crystal & space group & system & theory & remark & result \\
\hline
diamond cubic Si & No. 227 & complex of gold on a lattice site and boron on a lattice site, net spin 1 μB at charge +1 and 2 μB at charge 0 & DD-r²SCAN & the spin is unsure; such values missed their lab check & vertical emission energy for recombination of a conduction band electron with the defect in charge state +1 0.83 eV; vertical optical ionization energy, electron to the conduction band, initial charge state 0 0.98 eV; vertical emission energy for radiative hole capture at charge state 0 0.17 eV; E$_{opt}$ (vertical), hole photoionization to the valence band from charge +1 0.32 eV \\
anatase TiO2 & I41/amd & Ni on Ti's site, net spin 1 μB at charge -1 and 2 μB at charge -2 & DFT-r2SCAN & the host also self-traps holes; such energies were too low in their lab check & vertical emission energy for radiative hole capture at charge state -2 0.32 eV; E$_{opt}$ (vertical), hole photoionization to the valence band from charge -1 2.28 eV \\
monoclinic ZrO$_2$ & - & carbon interstitial, net spin 1 μB at charge +1 and 0 μB at charge 0 & DFT-r2SCAN & one charge is never the lowest (negative U); such energies were too low in their lab check & vertical emission energy for recombination of a conduction band electron with the defect in charge state +1 0.05 eV; vertical optical ionization energy, electron to the conduction band, initial charge state 0 2.59 eV \\
zircon-type ZrSiO$_4$ & - & silicon vacancy, net spin 1 μB at charge -1 and 0 μB at charge -2, in a metastable form at charge -1 & DFT-HSE06 & one charge is never the lowest (negative U); such energies were too low in their lab check & vertical emission energy for recombination of a conduction band electron with the defect in charge state -1 1.74 eV; vertical optical ionization energy, electron to the conduction band, initial charge state -2 5.27 eV; vertical emission energy for radiative hole capture at charge state -2 1.19 eV; E$_{opt}$ (vertical), hole photoionization to the valence band from charge -1 4.72 eV \\